{"compound": "CdS(0001̄)/ZrGe₂ interface", "method": "r2SCAN with HSE06 band edges", "remark": "this method failed a lab check: a barrier's change between two contacts on one III–V crystal; this method failed a lab check: a barrier's change between two nitrides or other such compounds on Si or Ge", "n-type Schottky barrier [eV]": 0.340, "p-type Schottky barrier [eV]": 1.82}
{"compound": "P63/mmc Co(10-10) on Pnma Sb2Se3(101)", "method": "r2SCAN+rVV10 with HSE06 band edges", "remark": "this method failed a lab check: a barrier's change between two metals on one substrate", "n-type Schottky barrier [eV]": 0.796, "p-type Schottky barrier [eV]": 0.545}
{"compound": "Fm-3m Ag(110) on P-4m2 HgCdTe2(100) [zincblende (110)], fit 2", "method": "r2SCAN+rVV10 with HSE06 band edges", "remark": "this method failed a lab check: a barrier's change between two metals on one substrate", "n-type Schottky barrier [eV]": 0.00377, "p-type Schottky barrier [eV]": 0.429}
{"compound": "NdTe(100)/YF₃(010) interface", "method": "r2SCAN+rVV10 with HSE06 band edges", "remark": "this method failed a lab check: a barrier's change between two metals on one substrate; 4f levels left out", "n-type Schottky barrier [eV]": 2.34, "p-type Schottky barrier [eV]": 7.97}
{"compound": "TiAl(001)/SrCuAs(101̄0) interface", "method": "r2SCAN+rVV10 with HSE06 band edges", "remark": "this method failed a lab check: a barrier's change between two metals on one substrate", "n-type Schottky barrier [eV]": 0.642, "p-type Schottky barrier [eV]": -0.118}
{"compound": "BeTe(001)/Mg interface", "method": "r2SCAN with HSE06 band edges", "remark": "this method failed a lab check: a barrier's change between two contacts on one III–V crystal; this method failed a lab check: a barrier's change between two nitrides or other such compounds on Si or Ge", "n-type Schottky barrier [eV]": 1.91, "p-type Schottky barrier [eV]": 0.503}
{"compound": "ML WS₂ on an AuAl₂(111) electrode", "method": "r2SCAN+rVV10 with HSE06 band edges", "remark": "this method failed a lab check: a barrier's change between two contacts, against spectra", "n-type Schottky barrier [eV]": 0.568, "p-type Schottky barrier [eV]": 1.50}
{"compound": "RuO₂(100)/CaTiO₃(001) interface", "method": "r2SCAN+rVV10 with HSE06 band edges", "remark": "this method failed a lab check: a barrier's change between two metals on one substrate", "n-type Schottky barrier [eV]": 1.13, "p-type Schottky barrier [eV]": 2.80}
{"compound": "Cr₃Si(111)/AlN(0001)A interface", "method": "r2SCAN+rVV10 with HSE06 band edges", "remark": "this method failed a lab check: a barrier's change between two metals on one substrate", "n-type Schottky barrier [eV]": 2.73, "p-type Schottky barrier [eV]": 2.91}
{"compound": "Cu₂GeTe₃(010)/InP(110) interface", "method": "r2SCAN+rVV10 with HSE06 band edges", "remark": "this method failed a lab check: a barrier's change between two metals on one substrate", "n-type Schottky barrier [eV]": 0.659, "p-type Schottky barrier [eV]": 0.723}
{"compound": "Au(111)/OsSb₂(010) interface", "method": "r2SCAN+rVV10 with HSE06 band edges", "remark": "this method failed a lab check: a barrier's change between two metals on one substrate", "n-type Schottky barrier [eV]": 0.0654, "p-type Schottky barrier [eV]": 0.820}
{"compound": "Fm-3m ThSe(100) on R-3m LaCuO2(01-12)", "method": "r2SCAN+rVV10 with HSE06 band edges", "remark": "this method failed a lab check: a barrier's change between two metals on one substrate", "n-type Schottky barrier [eV]": 0.462, "p-type Schottky barrier [eV]": 3.36}